DFT results

| Compound | Symmetry | System | Functional | Remark | Substitution energy E_sub [eV] |
|---|---|---|---|---|---|
| YWN3 | Pm, No. 6 | P_{N} center (site 2 of 3), site fraction 1/21 | r2SCAN+D3(BJ)-ATM+SOC | doubtful: it includes the strain energy of another functional's geometry | 1.9 |
| pyrite-type PtN2 | - | Cr_{Pt} center, site fraction 1/8 | HSE06 | doubtful: it includes the strain energy of another functional's geometry | -0.8 |